According to harmonic transition-state theory on optB88-vdW//rev-vdW-DF2, MoF₆* → MoF₅* + F* on Mo(321) precovered with 10.8 NH/nm² (periodic surface cell of 1.11 square nanometres) (remark: the same calculation in rev-vdW-DF2 missed its lab check on clean surfaces' barriers; the layer rearranges into a higher form than its reference, and a lower one may exist; may be too fast, as any rise to the separated fragments isn't counted; further bonds break past the saddle) has a log10 of the forward rate constant in s⁻¹ (200 °C) of -2.2, a log10 of the forward rate constant in s⁻¹ (300 °C) of 0.1, a log10 of the forward rate constant in s⁻¹ (400 °C) of 1.7 and a log10 of the reaction probability per collision from the gas (300 °C, if the layer doesn't block it) of 0.0.
According to B3LYP-D4/C-PCM, the second transition state in the aqueous cleavage of the B-N bond of B(NH2)2-NHB(NH2)2 (a cluster model of boron nitride) by water (helped by H3PO4) (3 further explicit waters, etchant at 1 mol/L, associative path; at this point: H transfer) has a B-N distance (bond to the leaving group) of 1.516 Å and a magnitude of the imaginary frequency of 191 cm-1.
According to r2SCAN, Al on Mg's site in MgZn3Se4 [P-43m] (an ordered alloy) has a Bader charge of the Al atom (defect charge +1) of 2.24 e.
At the DD-PBE0 on HSE06 geometries level, Zr_Al-Y_Al in w-AlN (charge 0, spin 1/2, about Cs symmetry, nucleus: Al with 4 N at 1.87 to 1.93 Å, 3.0 Å from the atom with the most spin) (remark: the isotropic part lacks core polarization) shows an isotropic ²⁷Al hyperfine coupling a of 29.2 MHz and an axial ²⁷Al hyperfine coupling b (A∥ = a + 2b) of 0.90 MHz.
According to rev-vdW-DF2//r2SCAN+rVV10, the reaction O-Co(C5H5)* + H2 → O-CoH* + CpH (co-reactant's ligand exchange; following O-H* + CoCp2 → O-Co(C5H5)* + CpH; the grafted Co is bonded to one O and one OH of the surface) on hydroxylated (101) surface of α-cristobalite SiO₂, 4.9 OH nm⁻², all single silanols (1.63 nm² simulation cell) (remark: r2SCAN+rVV10 missed its lab check on barriers; a spin crossing wasn't calculated; its electronic state is in doubt; the reference surface isn't in its lowest form) has a transition-state energy (relative to the separated reactants) of 0.24 eV.
According to HSE06 band edges on the r2SCAN+rVV10 line-up, a polar Pca2_1 Hf₀.₅Zr₀.₅O₂(001) slab between two RuAl(110) electrodes held at the same potential (8 cation planes thick, ordered alloy, CsCl-type RuAl strained to fit the film, abrupt single-domain model, polarization counted from cubic fluorite, with 1 O removed for each outermost cation at its top interface, polarized away from the top interface) (remark: this method missed its lab check) has an electron barrier (interface that the polarization points away from) of 1.92 eV, an electron barrier (interface that the polarization points toward) of 2.19 eV, a hole barrier (interface that the polarization points away from) of 3.87 eV and a hole barrier (interface that the polarization points toward) of 3.60 eV.
At the RPBE//rev-vdW-DF2 level, the reaction HCHO* → HCO* + H* on Rh(111) precovered with 3.0 CH2CHCH2 per nm² (1.01 nm² cell) (remark: not checked against measurements) shows a reaction energy (each species adsorbed separately) of -0.51 eV.
At the harmonic transition-state theory on r2SCAN+rVV10//rev-vdW-DF2 level, decomposition of Si₃H₈* to SiH₃SiH₂* + SiH₃* on C54-structured TiSi₂(111) with Si termination and a precoverage of 1.7 C₆H₆/nm² (periodic surface cell of 1.82 square nanometres) (remark: the same calculation in rev-vdW-DF2 missed its lab check on clean surfaces' barriers; a pose with a barely broken bond is lower; an adsorbed state may be short-lived; it may split as it lands) shows a log10 of the forward rate constant in s⁻¹ (200 °C) of 5.6, a log10 of the forward rate constant in s⁻¹ (300 °C) of 6.6 and a log10 of the forward rate constant in s⁻¹ (400 °C) of 7.2.